Formula	Symmetry	Functional	Remark	ΔE_mix vs. P1 BaAg2SnSe3Te and P1 BaAg2SnS3Te [meV atom⁻¹]
BaAg2SnSe2STe	P1	DFT (PBEsol)	-	0.570
BaAg2SnSeS2Te	P1	DFT (PBEsol)	-	1.967
Ba2Ag4Sn2SeS5Te2	P1	hybrid DFT (HSE06)	doubtful: it includes the strain energy of another functional's geometry	1.275